Calculated properties

crystal & space group & system & functional & remark & result \\
\hline
beta-zinc tetraborate & - & 300 K & DFT-r2SCAN & - & κ_ph ∥ a 21 W m⁻¹ K⁻¹; lattice thermal conductivity along the b axis 25 W m⁻¹ K⁻¹; κ_ph ∥ c 25 W m⁻¹ K⁻¹ \\
Ca₂Sb₂O₂Se₃ & C2/m, no. 12 & CB electrons & r2SCAN + spin-orbit coupling & The undoped crystal's own electrons and holes change the coefficient by 10 μV/K or more up to 10¹⁸ per cm³ at 600 K and up to 10¹⁹ at 900 K, and the second set's often at heavier doping and lower temperature too. Those values hang on the gap, and on giving electrons and holes the same relaxation time. r2SCAN usually makes a gap too narrow. HSE06 gives these bands a gap of 0.63 eV & Seebeck coefficient (1e+18 cm⁻³ doping, 300 K) -462 μV K⁻¹; Seebeck coefficient (1e+19 cm⁻³ doping, 300 K) -268 μV K⁻¹; Seebeck coefficient (1e+20 cm⁻³ doping, 300 K) -106 μV K⁻¹; Seebeck coefficient (1e+21 cm⁻³ doping, 300 K) -51 μV K⁻¹ \\